Relaxed structures from a DFT study of interstitial O near the interface of SiO2 on Si(001)

They can include metastable forms and reference structures, such as a clean host or a free molecule. Learned potentials proposed many of the starting structures, and made any amorphous part.

A periodic cell (H6O87Si166), relaxed in HSE06:
259
Lattice="12.1738 0 0 0 12.1738 0 -0.3008 0.1299 29.8115" pbc="T T T"
O 0.955 8.335 0.044
O 5.971 6.083 0.145
Si 9.351 11.261 0.156
O 3.808 1.38 0.267
Si 2.45 8.958 0.43
O 10.41 10.107 0.525
Si 2.257 0.924 0.583
Si 5.288 1.919 0.731
Si 4.483 5.561 0.661
Si 7.457 6.624 0.711
Si 11.714 7.687 0.664
Si 7.11 10.573 0.67
Si 11.892 3.912 0.777
Si 9.548 3.293 0.941
O 9.857 0.318 1.056
Si 2.311 10.983 1.717
Si 3.505 7.344 1.845
Si 6.103 0.081 1.963
Si 1.101 2.436 1.984
Si 12.085 5.877 2.014
Si 7.192 8.595 1.967
Si 10.897 9.437 1.959
Si 4.809 3.741 2.09
Si 8.4 4.974 2.076
Si 9.644 1.404 2.26
Si 0.502 10.422 3.195
Si 4.159 11.563 3.175
Si 2.905 3.149 3.337
Si 1.75 6.648 3.28
Si 5.308 8.014 3.263
Si 6.624 4.288 3.437
Si 10.234 5.565 3.417
Si 9.025 9.099 3.362
Si 7.787 0.695 3.471
Si 11.568 1.787 3.48
Si 3.524 1.226 4.58
Si 1.107 8.553 4.564
Si 10.856 3.686 4.715
Si 2.342 4.924 4.741
Si 5.968 6.183 4.66
Si 4.731 9.806 4.652
Si 8.422 10.965 4.697
Si 12.104 12.112 4.749
Si 7.18 2.489 4.816
Si 9.631 7.35 4.788
Si 1.758 0.617 6.035
Si 5.303 1.84 6.038
Si 11.502 7.979 6.037
Si 2.907 9.162 5.991
Si 6.571 10.371 6.031
Si 9.042 3.082 6.097
Si 0.497 4.314 6.064
Si 4.176 5.537 6.054
Si 7.773 6.738 6.073
Si 10.238 11.562 6.07
Si 9.642 1.237 7.412
Si 1.114 2.462 7.381
Si 4.742 3.683 7.391
Si 8.399 4.91 7.428
Si 12.071 6.143 7.404
Si 3.537 7.359 7.392
Si 7.173 8.557 7.42
Si 10.853 9.76 7.435
Si 2.33 10.971 7.393
Si 5.954 12.199 7.39
Si 7.789 0.645 8.736
Si 2.923 3.087 8.75
Si 11.465 1.868 8.754
Si 6.562 4.282 8.761
Si 10.239 5.531 8.76
Si 1.721 6.735 8.756
Si 5.355 7.945 8.777
Si 9.011 9.136 8.774
Si 0.502 10.404 8.769
Si 4.14 11.58 8.758
Si 12.066 0.063 10.124
Si 3.523 1.252 10.097
Si 7.188 2.467 10.107
Si 10.866 3.704 10.113
Si 2.334 4.908 10.116
Si 5.948 6.1 10.137
Si 1.088 8.556 10.098
Si 4.746 9.771 10.123
Si 8.393 10.988 10.082
Si 9.604 7.307 10.152
Si 5.351 1.856 11.445
Si 9.016 3.111 11.447
Si 2.906 9.148 11.448
Si 10.211 11.605 11.427
Si 1.709 0.677 11.492
Si 0.533 4.29 11.482
Si 4.126 5.511 11.519
Si 7.771 6.683 11.514
Si 11.451 7.93 11.468
Si 6.575 10.404 11.454
Si 5.954 0.055 12.817
Si 9.598 1.27 12.756
Si 4.753 3.651 12.839
Si -0.056 6.114 12.827
Si 7.143 8.563 12.783
Si 10.798 9.772 12.767
Si 2.286 10.971 12.771
Si 1.138 2.499 12.903
Si 8.396 4.859 12.913
Si 3.485 7.359 12.858
Si 7.776 0.761 14.148
Si 11.397 1.857 14.126
Si 8.952 9.203 14.106
Si 0.458 10.34 14.1
Si 4.102 11.563 14.117
Si 10.311 5.521 14.171
Si 5.322 8.009 14.158
Si 3.013 3.036 14.3
Si 6.518 4.237 14.27
Si 1.708 6.721 14.284
Si 9.692 7.412 15.422
Si 8.338 11.078 15.407
Si 12.016 12.172 15.414
Si 10.687 3.61 15.521
Si 5.975 6.206 15.461
Si 3.552 1.108 15.606
Si 2.562 4.943 15.622
Si 1.025 8.582 15.586
Si 4.719 9.809 15.553
Si 7.035 2.385 15.74
O 11.891 3.619 16.643
Si 7.919 6.615 16.642
Si 6.42 10.926 16.743
Si 10.232 11.442 16.717
Si 1.724 0.187 16.787
Si 8.735 3.553 16.866
Si 11.209 8.471 16.878
Si 2.781 9.435 16.861
Si 5.484 1.006 16.985
Si 4.348 5.651 17.017
O 8.212 5.085 17.137
Si 1.005 4.401 17.214
O 10.684 9.961 17.246
O 2.256 10.908 17.356
H 4.818 4.429 17.735
O 0.561 5.873 17.71
H 9.978 0.146 17.887
O 7.812 7.645 17.899
O 1.241 1.005 18.106
O 6.894 10.183 18.14
O 3.058 8.497 18.191
O 9.169 3.108 18.381
O 11.273 7.831 18.376
O 1.514 3.591 18.522
Si 4.138 7.37 18.667
Si 7.025 8.714 18.806
O 10.441 5.401 18.927
Si 11.72 6.37 18.862
O 5.527 8.144 18.98
Si 1.715 2.125 19.161
Si 4.72 1.201 19.256
O 3.295 1.966 19.43
Si 9.69 4.116 19.547
O 4.515 11.873 19.874
O 3.74 6.751 20.139
O 5.767 2.023 20.174
O 0.355 6.404 20.232
O 7.842 8.848 20.189
O 10.765 3.316 20.411
O 8.469 4.662 20.433
O 0.826 1.934 20.498
H 2.198 11.068 20.559
O 6.108 5.737 20.769
O 8.722 11.147 21.144
Si 3.533 11.348 21.082
O 10.651 0.814 21.199
O 8.1 1.495 21.165
Si 11.559 2.164 21.186
H 2.402 7.996 21.173
Si 4.737 6.348 21.376
Si 6.627 2.02 21.539
Si 7.309 4.938 21.499
Si 8.102 9.708 21.532
Si 9.164 0.411 21.704
Si 0.506 7 21.712
O 4.141 10.009 21.747
O 1.689 8.088 21.808
O 6.749 3.535 22.077
O 11.294 7.706 22.107
O 3.448 0.322 22.221
O 5.095 7.658 22.24
O 4.034 5.21 22.278
O 6.686 9.834 22.284
O 9.142 9.034 22.547
Si 5.234 9.22 22.62
O 5.924 1.111 22.691
O 11.767 2.687 22.7
O 0.754 5.72 22.665
O 7.789 5.835 22.759
Si 4.388 1.141 23.237
O 3.915 2.677 23.177
O 9.975 4.593 23.232
O 9.066 0.461 23.319
Si 10.345 8.263 23.265
Si 3.888 4.231 23.557
Si 11.004 3.52 23.853
Si 8.943 5.657 23.878
O 9.705 7.052 24.134
O 2.463 4.513 24.244
Si 1.08 5.313 24.18
O 5.021 9.407 24.22
O 11.232 9.18 24.265
O 11.332 0.252 24.502
Si 9.874 0.925 24.626
O 4.267 0.474 24.716
O 10.101 2.518 24.737
O -0.074 4.315 24.736
O 5.04 4.529 24.66
O 1.72 11.999 25
O 1.161 6.656 25.056
O 4.801 7.055 25.179
O 8.37 5.114 25.279
Si 5.444 8.501 25.496
Si 0.246 12.156 25.646
O 7.067 8.495 25.666
Si 3.109 0.114 25.792
O 9.099 0.459 25.941
Si 4.934 5.605 25.864
Si 11.177 9.384 25.877
O 9.595 9.421 26.184
O -0.231 10.751 26.331
Si 1.133 7.375 26.496
O 2.269 8.526 26.527
O 0.334 1.309 26.608
O 11.88 8.134 26.646
Si 8.072 9.275 26.676
O 2.925 1.397 26.773
Si 7.74 5.079 26.76
O 3.665 5.211 26.761
O 6.261 5.717 26.762
O 7.468 10.769 26.841
O 3.327 11.012 26.753
O 4.817 8.981 26.913
O 7.47 3.562 27.224
Si 8.291 12.11 27.215
Si 3.323 9.488 27.282
Si 1.571 1.925 27.496
O 1.399 6.209 27.608
O 1.749 3.546 27.654
O 7.28 1.051 27.775
Si 2.482 5.001 27.827
O 8.708 5.905 27.768
O 8.144 8.493 28.085
Si 7.283 2.523 28.436
O 9.314 11.741 28.407
Si 8.723 7.162 28.822
O 1.279 1.214 28.922
O 3 9.398 28.868
H -0.187 4.274 29.178
H 6.024 10.491 29.239
O 5.888 2.595 29.271
O 3.176 5.168 29.281
O 8.545 2.81 29.394
O 10.251 7.429 29.355

A periodic cell (H6O87Si166, charge -1, net moment 1 μB), relaxed in HSE06:
259
Lattice="12.1738 0 0 0 12.1738 0 -0.3008 0.1299 29.8115" pbc="T T T"
O 0.962 8.341 0.037
O 5.972 6.091 0.136
Si 9.362 11.274 0.137
O 3.816 1.389 0.259
Si 2.458 8.964 0.416
O 10.418 10.118 0.512
Si 2.264 0.932 0.569
Si 4.482 5.567 0.649
Si 5.297 1.928 0.719
Si 7.461 6.631 0.693
Si 11.721 7.695 0.657
Si 7.12 10.583 0.655
Si 11.899 3.924 0.767
Si 9.554 3.303 0.929
O 9.864 0.327 1.044
Si 2.319 10.992 1.704
Si 3.511 7.353 1.836
Si 10.902 9.449 1.947
Si 6.111 0.09 1.952
Si 1.109 2.446 1.971
Si 12.092 5.887 2.009
Si 7.199 8.604 1.952
Si 4.817 3.75 2.079
Si 8.406 4.985 2.063
Si 9.651 1.414 2.249
Si 0.509 10.432 3.184
Si 4.166 11.574 3.165
Si 2.912 3.159 3.327
Si 1.758 6.659 3.275
Si 5.315 8.026 3.252
Si 6.631 4.302 3.427
Si 10.238 5.575 3.409
Si 9.03 9.11 3.35
Si 7.794 0.706 3.461
Si 11.575 1.799 3.469
Si 3.531 1.238 4.572
Si 1.113 8.565 4.558
Si 4.738 9.818 4.643
Si 10.862 3.696 4.707
Si 2.352 4.934 4.734
Si 5.976 6.197 4.653
Si 8.427 10.976 4.688
Si 12.11 12.124 4.74
Si 7.188 2.502 4.805
Si 9.636 7.362 4.779
Si 1.764 0.63 6.027
Si 5.312 1.855 6.03
Si 4.185 5.55 6.049
Si 11.506 7.993 6.032
Si 2.914 9.175 5.984
Si 6.577 10.386 6.024
Si 9.047 3.094 6.09
Si 0.505 4.327 6.055
Si 7.781 6.754 6.07
Si 10.243 11.576 6.061
Si 5.964 0.043 7.383
Si 9.645 1.249 7.407
Si 1.12 2.476 7.372
Si 4.753 3.697 7.388
Si 8.406 4.923 7.422
Si 12.077 6.155 7.397
Si 3.544 7.372 7.386
Si 7.18 8.576 7.418
Si 10.856 9.776 7.429
Si 2.336 10.986 7.387
Si 7.794 0.661 8.74
Si 11.469 1.883 8.745
Si 2.93 3.102 8.741
Si 4.149 11.599 8.747
Si 6.574 4.292 8.763
Si 10.245 5.545 8.755
Si 1.726 6.749 8.75
Si 5.362 7.957 8.774
Si 9.014 9.163 8.776
Si 0.506 10.42 8.762
Si -0.101 0.082 10.117
Si 3.533 1.27 10.09
Si 7.198 2.48 10.121
Si 10.866 3.714 10.109
Si 2.337 4.92 10.109
Si 5.955 6.109 10.137
Si 9.605 7.326 10.139
Si 1.093 8.572 10.091
Si 4.757 9.792 10.11
Si 8.401 11.016 10.099
Si 2.918 9.173 11.43
Si 10.226 11.651 11.441
Si 1.718 0.696 11.481
Si 5.35 1.874 11.452
Si 9.028 3.126 11.467
Si 0.534 4.297 11.472
Si 4.128 5.516 11.515
Si 7.782 6.694 11.509
Si 11.448 7.95 11.455
Si 6.574 10.419 11.46
Si 5.954 0.072 12.825
Si 9.64 1.311 12.81
Si -0.079 6.12 12.802
Si 3.497 7.38 12.829
Si 7.154 8.569 12.78
Si 10.808 9.8 12.754
Si 2.301 10.994 12.759
Si 1.147 2.509 12.899
Si 4.735 3.663 12.858
Si 8.404 4.881 12.923
Si 7.783 0.777 14.148
Si 8.965 9.231 14.093
Si 0.472 10.364 14.082
Si 4.096 11.59 14.133
Si 11.452 1.907 14.198
Si 10.322 5.515 14.19
Si 1.697 6.737 14.217
Si 5.332 7.999 14.151
Si 2.978 3.057 14.33
Si 6.514 4.249 14.267
Si 9.701 7.437 15.396
Si 8.336 11.092 15.413
Si -0.136 12.176 15.428
Si 5.929 6.189 15.482
Si 1.034 8.577 15.525
Si 4.739 9.807 15.529
Si 3.527 1.122 15.645
Si 10.838 3.682 15.613
Si 2.476 4.994 15.577
Si 7.063 2.409 15.724
Si 7.92 6.641 16.605
Si 6.408 10.949 16.748
Si 10.241 11.443 16.713
Si 1.73 0.111 16.84
Si 11.246 8.47 16.849
Si 2.81 9.358 16.811
Si 8.769 3.55 16.892
Si 5.486 1.048 16.988
O 8.315 5.123 17.005
Si 4.256 5.596 17.017
O 10.701 9.956 17.213
O 2.29 10.82 17.306
Si 0.066 4.019 17.496
H 4.728 4.344 17.676
O 0.304 5.623 17.695
H 9.993 0.136 17.892
O 1.464 3.272 17.927
O 7.828 7.68 17.855
O 3.061 8.426 18.146
O 6.862 10.191 18.141
O 1.247 0.724 18.267
O 11.426 7.864 18.338
O 8.873 3.13 18.439
O 11.216 3.489 18.582
Si 4.14 7.316 18.663
Si 7.018 8.71 18.784
Si 11.683 6.379 18.907
O 5.53 8.105 18.928
Si 1.633 2.089 19.038
Si 4.644 1.271 19.242
O 10.299 5.661 19.241
O 3.224 2.067 19.364
Si 9.812 4.071 19.497
O 4.403 11.933 19.826
O 5.688 2.049 20.191
O 0.5 6.453 20.173
O 3.761 6.742 20.152
O 7.822 8.854 20.17
O 8.428 4.631 20.319
O 0.735 2.155 20.384
H 2.168 11.016 20.625
O 10.438 3.333 20.819
O 6.126 5.734 20.78
O 8.052 1.403 21.093
Si 3.512 11.364 21.08
O 10.687 0.799 21.182
Si 11.505 2.223 21.207
H 2.455 8.021 21.205
O 8.791 11.113 21.152
Si 7.369 4.902 21.43
Si 4.773 6.347 21.384
Si 6.626 2.013 21.507
Si 8.14 9.687 21.518
Si 9.186 0.413 21.663
Si 0.584 6.971 21.689
O 4.213 10.057 21.723
O 1.764 8.056 21.869
O 6.779 3.514 22.064
O 11.364 7.66 22.097
O 3.428 0.338 22.22
O 5.111 7.678 22.23
O 4.063 5.224 22.3
O 6.744 9.823 22.311
O 9.187 8.969 22.492
O 0.812 5.672 22.632
Si 5.273 9.236 22.607
O 5.924 1.099 22.67
O 7.846 5.785 22.724
O 11.861 2.613 22.753
Si 4.399 1.142 23.222
O 3.934 2.681 23.192
Si 10.387 8.217 23.231
O 9.076 0.518 23.283
O 10.05 4.573 23.283
Si 3.932 4.235 23.565
Si 11.077 3.486 23.866
Si 8.98 5.627 23.853
O 9.737 7.03 24.12
Si 1.125 5.3 24.16
O 11.246 9.161 24.24
O 5.03 9.414 24.209
O 2.523 4.535 24.276
O 11.322 0.202 24.496
Si 9.886 0.926 24.603
O 4.277 0.463 24.702
O 0 4.291 24.747
O 5.087 4.521 24.674
O 10.169 2.502 24.775
O 1.174 6.663 25.017
O 1.726 11.99 24.981
O 4.813 7.053 25.176
O 8.383 5.118 25.267
Si 5.452 8.503 25.48
Si 0.251 12.134 25.628
O 7.074 8.498 25.654
Si 11.189 9.366 25.848
Si 3.115 12.281 25.769
O 9.084 0.453 25.908
Si 4.963 5.605 25.865
O 9.608 9.422 26.166
O -0.207 10.723 26.318
Si 1.141 7.365 26.462
O 2.273 8.52 26.516
O 0.342 1.287 26.596
O 11.885 8.115 26.625
Si 7.762 5.082 26.741
Si 8.085 9.274 26.658
O 3.327 11.008 26.74
O 2.932 1.388 26.754
O 3.704 5.205 26.776
O 6.287 5.734 26.768
O 7.478 10.765 26.843
O 4.823 8.982 26.899
O 7.479 3.566 27.212
Si 8.299 12.113 27.194
Si 3.327 9.484 27.264
Si 1.577 1.917 27.474
O 1.764 3.537 27.642
O 1.411 6.196 27.573
O 7.289 1.052 27.767
Si 2.495 4.994 27.81
O 8.731 5.896 27.765
O 8.16 8.488 28.068
Si 7.292 2.527 28.42
O 9.328 11.756 28.39
Si 8.734 7.159 28.806
O 1.288 1.215 28.909
O 3.007 9.397 28.854
H -0.178 4.289 29.168
H 6.028 10.503 29.227
O 5.897 2.601 29.26
O 3.167 5.172 29.278
O 8.551 2.816 29.385
O 10.257 7.431 29.353

A periodic cell (H6O87Si166, charge -2), relaxed in HSE06:
259
Lattice="12.1738 0 0 0 12.1738 0 -0.3008 0.1299 29.8115" pbc="T T T"
O 0.954 8.338 0.032
O 5.967 6.085 0.133
Si 9.354 11.269 0.141
O 3.814 1.387 0.255
Si 2.452 8.96 0.412
O 10.413 10.116 0.513
Si 2.263 0.928 0.57
Si 4.477 5.562 0.647
Si 5.295 1.927 0.718
Si 7.456 6.623 0.695
Si 11.712 7.691 0.655
Si 7.113 10.579 0.659
Si 11.894 3.919 0.768
Si 9.549 3.298 0.932
O 9.856 0.325 1.044
Si 2.315 10.987 1.704
Si 3.505 7.349 1.833
Si 10.897 9.445 1.949
Si 6.106 0.088 1.953
Si 1.105 2.442 1.972
Si 12.085 5.884 2.008
Si 7.194 8.598 1.952
Si 4.812 3.747 2.079
Si 8.4 4.979 2.067
Si 9.646 1.41 2.252
Si 0.504 10.43 3.185
Si 4.161 11.573 3.167
Si 2.907 3.156 3.328
Si 1.75 6.658 3.274
Si 5.308 8.023 3.252
Si 6.623 4.299 3.431
Si 10.232 5.573 3.411
Si 9.025 9.107 3.352
Si 7.788 0.704 3.464
Si 11.569 1.796 3.471
Si 3.525 1.236 4.576
Si 1.106 8.563 4.56
Si 4.732 9.816 4.644
Si 10.856 3.694 4.709
Si 2.345 4.933 4.735
Si 5.969 6.195 4.655
Si 8.422 10.974 4.691
Si 12.105 12.121 4.742
Si 7.18 2.499 4.809
Si 9.63 7.36 4.782
Si 1.757 0.629 6.031
Si 5.304 1.853 6.035
Si 11.5 7.991 6.035
Si 2.907 9.175 5.987
Si 6.57 10.384 6.027
Si 9.04 3.093 6.094
Si 0.497 4.327 6.058
Si 4.177 5.549 6.052
Si 7.773 6.753 6.073
Si 10.237 11.575 6.064
Si 5.956 0.04 7.389
Si 9.639 1.248 7.411
Si 1.112 2.475 7.377
Si 4.744 3.696 7.393
Si 8.398 4.922 7.427
Si 12.071 6.155 7.403
Si 3.536 7.372 7.389
Si 7.172 8.575 7.421
Si 10.851 9.774 7.433
Si 2.33 10.985 7.392
Si 7.787 0.662 8.744
Si 2.921 3.103 8.748
Si 11.461 1.885 8.752
Si 6.565 4.294 8.768
Si 10.237 5.545 8.759
Si 1.72 6.748 8.757
Si 5.353 7.958 8.778
Si 9.008 9.163 8.779
Si 0.5 10.419 8.768
Si 4.142 11.597 8.757
Si 12.066 0.081 10.122
Si 3.523 1.27 10.096
Si 7.19 2.481 10.125
Si 10.86 3.718 10.117
Si 2.33 4.922 10.119
Si 5.941 6.112 10.142
Si 9.597 7.327 10.144
Si 1.088 8.572 10.099
Si 4.746 9.787 10.121
Si 8.395 11.015 10.103
Si 2.912 9.159 11.449
Si 10.218 11.653 11.448
Si 1.707 0.698 11.488
Si 5.34 1.884 11.456
Si 9.018 3.133 11.471
Si 0.526 4.305 11.484
Si 4.121 5.519 11.529
Si 7.77 6.696 11.511
Si 11.442 7.946 11.46
Si 6.568 10.419 11.466
Si 5.945 0.078 12.821
Si 9.638 1.32 12.812
Si -0.075 6.132 12.819
Si 7.142 8.569 12.789
Si 10.801 9.798 12.756
Si 2.292 10.99 12.761
Si 1.155 2.517 12.905
Si 4.726 3.663 12.87
Si 8.396 4.89 12.931
Si 3.469 7.365 12.863
Si 7.773 0.789 14.143
Si 8.96 9.224 14.098
Si 0.466 10.354 14.089
Si 4.09 11.592 14.13
Si 11.446 1.942 14.194
Si 10.318 5.512 14.189
Si 5.323 7.988 14.16
Si 2.965 3.113 14.344
Si 6.508 4.255 14.275
Si 1.699 6.676 14.272
Si 9.694 7.429 15.407
Si 8.325 11.098 15.394
Si -0.141 12.194 15.399
Si 5.897 6.18 15.508
Si 1.022 8.562 15.537
Si 4.721 9.806 15.528
Si 3.521 1.144 15.615
Si 10.857 3.708 15.641
Si 7.069 2.416 15.736
Si 2.211 4.881 15.734
Si 7.905 6.625 16.607
Si 6.401 10.944 16.732
Si 10.231 11.475 16.68
Si 1.723 0.143 16.808
Si 2.787 9.381 16.823
Si 8.803 3.55 16.88
Si 11.227 8.493 16.866
Si 5.478 1.039 16.968
O 8.315 5.115 17.031
Si 4.158 5.584 16.965
O 10.681 9.99 17.181
O 2.274 10.855 17.309
Si 0.27 4.176 17.412
H 4.696 4.385 17.677
O 0.33 5.798 17.71
H 9.978 0.172 17.856
O 7.835 7.673 17.855
O 1.567 3.401 18.126
O 6.862 10.185 18.125
O 1.22 0.818 18.196
O 3.055 8.462 18.164
O 8.972 3.117 18.419
O 11.363 7.953 18.389
O 11.315 3.656 18.471
Si 4.121 7.305 18.624
Si 7.005 8.701 18.764
Si 11.692 6.47 18.937
O 5.52 8.093 18.893
Si 1.66 2.105 19.071
Si 4.677 1.224 19.235
O 10.338 5.723 19.325
O 3.241 1.962 19.421
Si 9.919 4.097 19.437
O 4.49 11.879 19.84
O 3.779 6.73 20.131
O 5.718 2.023 20.177
O 0.547 6.577 20.179
O 7.794 8.85 20.165
O 8.488 4.592 20.298
O 0.768 2.07 20.425
H 2.201 11.031 20.58
O 10.524 3.313 20.744
O 6.163 5.724 20.742
O 8.071 1.392 21.098
Si 3.546 11.339 21.06
O 10.694 0.773 21.203
Si 11.53 2.187 21.206
O 8.793 11.094 21.165
Si 4.801 6.327 21.34
H 2.456 8.143 21.296
Si 7.413 4.889 21.381
Si 6.645 2.011 21.495
Si 8.122 9.672 21.511
Si 9.192 0.394 21.671
Si 0.603 7.013 21.712
O 4.184 10.002 21.716
O 6.8 3.515 22.037
O 1.801 8.06 21.991
O 11.377 7.699 22.108
O 3.464 0.3 22.216
O 5.141 7.645 22.219
O 4.099 5.197 22.262
O 6.726 9.827 22.306
O 9.153 8.941 22.498
O 0.786 5.682 22.624
Si 5.268 9.204 22.593
O 5.942 1.113 22.676
O 7.869 5.777 22.691
O 11.855 2.587 22.759
Si 4.413 1.132 23.212
O 3.923 2.664 23.183
Si 10.372 8.217 23.231
O 9.073 0.504 23.293
O 10.051 4.548 23.276
Si 3.941 4.225 23.532
Si 8.985 5.612 23.831
Si 11.082 3.469 23.865
Si 1.124 5.297 24.141
O 9.75 7.009 24.116
O 2.531 4.546 24.237
O 11.212 9.172 24.25
O 5.024 9.388 24.198
O 11.32 0.188 24.503
Si 9.886 0.917 24.607
O 4.28 0.461 24.699
O 0.01 4.278 24.738
O 5.085 4.504 24.658
O 10.176 2.491 24.787
O 1.172 6.652 25.014
O 1.725 11.98 24.982
O 8.376 5.111 25.249
O 4.807 7.036 25.174
Si 5.445 8.486 25.471
Si 0.251 12.122 25.631
O 7.068 8.49 25.656
Si 4.958 5.584 25.85
Si 3.118 12.276 25.762
O 9.084 0.446 25.915
Si 11.178 9.361 25.856
O 9.601 9.413 26.195
O -0.209 10.713 26.327
Si 1.138 7.356 26.455
O 2.266 8.516 26.509
O 0.341 1.276 26.597
O 11.881 8.105 26.621
Si 7.761 5.075 26.725
Si 8.072 9.267 26.666
O 3.331 11.003 26.735
O 2.931 1.381 26.752
O 3.698 5.182 26.763
O 6.28 5.713 26.757
O 7.468 10.761 26.844
O 4.816 8.969 26.892
O 7.489 3.559 27.207
Si 8.293 12.107 27.195
Si 3.323 9.477 27.257
Si 1.577 1.907 27.473
O 1.759 3.528 27.641
O 1.413 6.19 27.568
O 8.724 5.898 27.749
O 7.284 1.048 27.767
Si 2.494 4.985 27.803
O 8.136 8.482 28.076
Si 7.291 2.525 28.418
O 9.319 11.749 28.393
Si 8.724 7.151 28.804
O 2.999 9.392 28.848
O 1.288 1.207 28.908
H -0.186 4.284 29.168
H 6.024 10.501 29.228
O 5.895 2.6 29.256
O 3.168 5.166 29.27
O 10.248 7.429 29.347
O 8.547 2.812 29.386
